{"compound": "Ga4NAs3", "space_group": "Amm2", "system": "Si substituting for Ga (next to 2 N), 1 in 16", "method": "r2SCAN+SOC", "remark": "doubtful: it includes the strain energy of another functional's geometry", "substitution energy [eV]": -0.19}
{"compound": "cubic perovskite SnBaO3", "system": "selenium incorporated on the tin sublattice (Se_{Sn}), 1/8 substitution", "method": "PET-OMat-S (machine-learned potential)", "substitution energy [eV]": 3.60}